DFT results

| Crystal | Symmetry | Method | Remark | Energy of mixing ΔE_mix (reference states: Nb₂Au and Ta₂Au, both in space group P4/nmm) [meV atom⁻¹] |
|---|---|---|---|---|
| TaNbAu | P4/nmm | optPBE-vdW | doubtful: it includes the strain energy of another functional's geometry | 0.146 |